First-principles data

With HSE06 band edges on the r2SCAN+rVV10 line-up, we obtain for a short-circuited Mo(110)/Hf0.5Zr0.5O2(001)/Mo(110) capacitor with a polar Pca2_1 film (8 cation planes thick, ordered alloy, bcc Mo strained to fit the film, abrupt single-domain model, polarization counted from cubic fluorite, with W in place of all the outermost cations and 1 O added for each outermost cation at its top interface, polarized away from the top interface) (remark: this method missed its lab check; the film became distorted at an interface) a conduction-band offset from the electrode Fermi level (P away from the interface) of 2.66 eV, an electron SBH at the interface on the head side of the polarization vector of 1.89 eV, an EF − EV at the interface that the polarisation points away from of 3.13 eV and a Φp (P pointing toward the interface) of 3.90 eV.

With spin-polarized r2SCAN+rVV10 on geometries relaxed without spin, we obtain for a shorted capacitor of tetragonal (P4mm) PbTiO3 (001) between RuO2-ended SrRuO3(001) electrodes (17 cation planes thick, ending in PbO, cubic perovskite SrRuO3 strained to fit the film, abrupt single-domain model) (remark: the same calculation in HSE06 missed its lab check; a band edge is near the Fermi level in r2SCAN+rVV10, so carriers may spill into the film) a conduction-band offset from the electrode Fermi level (P away from the interface) of 1.27 eV, an electron SBH at the interface on the head side of the polarization vector of 0.01 eV, an EF − EV at the interface that the polarisation points away from of 0.72 eV and a Φp (P pointing toward the interface) of 1.98 eV.